DFT results

Calculations on Sc5SiSeS3 (Cm) with HSE12s yield an average DOS within approximately ±0.4 eV of the Fermi level of 0.350 states/eV per atom and an energy relative to the composition-weighted average of Sc5SiSe4 and Sc5SiS4 in their I4/m forms of 8.215 meV per atom.
With r²SCAN+rVV10, we obtain for Cd substituting for Zn (14-fold site) in Pd4Zn2GaSn (P4/mmm) (1 in 8) (remark: doubtful: it includes the strain energy of another functional's geometry) a substitution energy of 0.11 eV.
With PBEsol, we obtain for the (10-10) surface of AcOH (R-3m, no. 166) (7.2 Å film) a computed direct band gap of 2.452 eV.
Calculations on a neutral Pd-on-Zr antisite in ZrPdAg (P63/mmc) (36-atom cell) with PBEsol yield an average DOS within approximately ±0.4 eV of the Fermi level of 0.672 states/eV per atom.
With PBEsol, we obtain for a neutral vacancy on the phosphorus sublattice (V_P) (site 6 of 6) in ordered In0.5Ga0.5P0.75As0.25 (Pm, no. 6) (32-atom cell, from the pure elements) a defect formation energy of 2.23 eV.
Calculations on tellurium-site phosphorus (P_Te) (site 1 of 2) in indium bismuth telluride (In4BiTe3) (I4/mmm, no. 139) (1 in 12) with r²SCAN+SOC yield an average DOS within approximately ±0.4 eV of the Fermi level of 0.340 states/eV per atom.
Calculations on the (101) surface of V4Ru4Ir5 intermetallic (I4/m, no. 87) (10.5 Å film) with HSE06 (remark: doubtful: it includes the strain energy of another functional's geometry) yield a surface energy γ of 3.26 J/m².
With MS-B86bl, we obtain for gold-site indium (In_Au) in CrPd9Au2 intermetallic (P4/mmm, no. 123) (1 in 4) (remark: not the ground state; doubtful: it includes the strain energy of another functional's geometry) a substitution energy of -1.53 eV.
With HSE06, we obtain for the (100) surface of calcium lanthanum selenide (Ca4LaSe5) (I4/mmm, no. 139) (8.3 Å film) (remark: doubtful: it includes the strain energy of another functional's geometry) a surface energy γ of 0.84 J/m².
Calculations on a freestanding sheet of tantalum tungsten sulfide (TaWS4) (Pmmn, no. 59) (1 layer) with rev-vdW-DF2 yield a work function φ of 6.03 eV.
With r²SCAN, we obtain for the (101) surface of sodium thallium oxide (NaTlO2) (I41/amd, no. 141) (8.5 Å film) a computed band gap of 1.40 eV.
With PBEsol, we obtain for Sc6PdSi2 (P-62m) a lowest ω_opt(Γ) (< 0 if imaginary) of 67.97 cm⁻¹.
With r²SCAN, we obtain for platinum-site silicon (Si_Pt) in L12 TiPt3 (Pm-3m, no. 221) (1 in 24) a substitution energy of 1.69 eV.
With optB88-vdW, we obtain for SrCaRuCuO6 (R3, no. 146) a largest single-site spin moment (m_max) of 0.990 μ_B.
With mBEEF, we obtain for Sc2BiO (P4/nmm) an average DOS within approximately ±0.2 eV of the Fermi level of 0.444 states/eV per atom.
Calculations on tellurium-site antimony (Sb_Te) (site 3 of 3) in Pb6SeTe5 (Pmmm, no. 47) (1 in 10) with r²SCAN yield a unit-cell parameter a of 4.547 Å, a length of lattice vector b of 6.460 Å, a lattice constant c of 13.75 Å, an avg. dopant–NN distance (6 neighbors) of 3.184 Å and a lattice volume change on a per-atom basis of -0.966 %.
With PET-OMat-S (machine-learned potential), we obtain for Sc substituting for Hf in HfCoGe2 (P4/nmm) (1 in 8) a substitution energy of -0.15 eV.
With optB88-vdW, we obtain for the (100) surface of Lu2Ni2In intermetallic (P4/mbm, no. 127) (10.8 Å film) (remark: doubtful) an average DOS within approximately ±0.2 eV of the Fermi level of 0.669 states/eV per atom.
With r²SCAN, we obtain for a neutral vacancy on the titanium sublattice (V_Ti) in titanium niobium tungsten nitride (TiNbWN3) (P-6, no. 174) (36-atom cell) an average outward displacement of the defect's nearest neighbors of 0.099 Å and a max. displacement of host atoms of 0.170 Å.
With r²SCAN+SOC, we obtain for the (110) surface of SrMgLaIn intermetallic (P4mm, no. 99) (8.4 Å film) a computed band gap of 0.00 eV.
Calculations on a neutral vacancy on the antimony sublattice (V_Sb) (site 5 of 5) in In6AsSb5 (C2, no. 5) (36-atom cell, from the pure elements) with rev-vdW-DF2 (remark: doubtful: it includes the strain energy of another functional's geometry) yield a defect formation energy of 1.95 eV.
With BLYP, we obtain for gallium-site silicon (Si_Ga) (site 3 of 3) in ordered Ga0.375Al0.625P0.625As0.375 (Cm, no. 8) (1 in 6) (remark: doubtful: it includes the strain energy of another functional's geometry) a substitution energy of 1.59 eV.
With PET-OMat-S (machine-learned potential), we obtain for Y3Ge2Si2 (C2/m) a lowest ω_opt(Γ) (< 0 if imaginary) of 96.44 cm⁻¹.
Calculations on Ba2Mg2Ga (C2/c) with PBEsol yield a θD from the mean sound velocity of 184.7 K.